- Zr2FeNi3 in R-3m: optB88-vdW mean density of states in a window of roughly ±0.2 eV centred on E_F 1.151 states/eV per atom, spin polarization near the Fermi level -32.99 %, largest local spin magnetic moment μ_spin 1.275 Bohr magnetons
- HfTi4Se10 in P-3m1, +0.75% uniaxial strain along [1-100]: PBE+D3(BJ) cell volume per atom 21.3 Å³ per atom
- hexagonal TaBaSe2 (tantalum barium selenide) in P-6m2: r²SCAN cell volume per atom 27.1 Å³ per atom
- hexagonal SbTe in P6_3/mmc, starting from the wurtzite structure: PBEsol formation enthalpy 0.23 eV atom⁻¹
- Ba2CeMoO6 in P4/mmm: PBEsol magnetic moment per atom 0.13 μ_B/atom
- monoclinic InLiO (indium lithium oxide) in C2/m: PBE formation enthalpy -1.06 eV atom⁻¹
- NaCu4Se3 in P4/mmm: PBEsol cell volume per atom 17.7 Å³ per atom
- V3Zn in Pmm2: PBEsol (remark: doubtful) Fermi-surface average of v_F 2.388 10⁵ m/s
- orthorhombic TiW2MoS8 (titanium tungsten molybdenum sulfide) in Pmm2: PBE mean density of states in a window of roughly ±0.4 eV centred on E_F 0.272 states/eV per atom
- hexagonal ordered Ta0.25Nb0.75N in P-6m2, +1% equibiaxial strain in (10-10): PBEsol cell parameter along the c axis 11.15 Å, density 10.12 g/cm³, mean nearest-neighbour (NN) spacing 2.195 Å, smallest first-neighbour distance of nitrogen 2.194 Å, maximum first-shell bond length around nitrogen 2.217 Å, perpendicular strain ε_⊥ along the (10-10) normal -0.644 %
- tetragonal Sn2HfRuO6 (tin hafnium ruthenium oxide) in P4/mmm, lattice parameters set to Sn2HfZrO6 values: PBEsol mean density of states in a window of roughly ±0.2 eV centred on E_F 0.395 states/eV per atom, spin polarization near the Fermi level -19.89 %, largest local spin magnetic moment μ_spin 1.050 Bohr magnetons
- trigonal SnPtS4 (tin platinum sulfide) in P3m1: MACE-MPA-0+D3(BJ) (machine-learned potential) elastic stiffness constant C44 7.80 GPa, polycrystalline Poisson's ratio ν (Hill average) 0.316
- HfSn2Se6 (hafnium tin selenide), two-dimensional (2D) nanosheet: PBEsol E_vac − E_VBM 6.05 eV
- rhombohedral CaTiO3 (calcium titanium oxide) in R3m: PBEsol orientationally averaged effective hole mass (harmonic average) 1.199 mₑ
- rhombohedral AuAlSTe in R3m: PET-OMAD-S (machine-learned potential) lowest zone-centre optic mode frequency (negative when imaginary) 24.13 cm⁻¹
- monoclinic InGa2Al2As5 (indium gallium aluminum arsenide) in Cm, -1% equibiaxial strain in (001): r²SCAN maximum first-shell bond length around gallium 2.463 Å, perpendicular strain ε_⊥ along the (001) normal 0.766 %